DFT results

The (010) surface of Pb5SSe2Te2 in C2/m (4.4 Å film) was studied in WC, where its E_vac − E_CBM equals 3.23 eV. A film, in (001) orientation, of RhNbO4 (thickness t ≈ 13 Å (ordered-cell indices)) was studied in HISS+SOC, where its E_vac − E_CBM equals 4.94 eV. Within DFT-HSE06, a film, in (11-20) orientation, of Ga4AlN2P3 (about 7 Å thick, orientation given in the ordered crystal's axes, with antimony in place of the outermost phosphorus) is found to have an E_vac − E_CBM of 3.60 eV. Within PBE0@PBE, zircon-type HfSiO4(110) (film thickness 7.0 Å) is found to have an E_vac − E_CBM of 2.64 eV. GaAl2N3(100) in I-4m2 (film thickness 9.4 Å) was studied in DFT (LDA), where its E_vac − E_CBM equals 3.64 eV. Within DFT (LDA), the (010) surface of Sr2Zn3O5 in Immm (4.2 Å film) is found to have an E_vac − E_CBM of 2.78 eV. Within HISS, LaVO4(001) in I41/a (film thickness 14.8 Å) is found to have an E_vac − E_CBM of 3.14 eV. AgBi2S3F(010) in P21/m (film thickness 5.9 Å) was studied in HSEsol+SOC, where its E_vac − E_CBM equals 4.43 eV.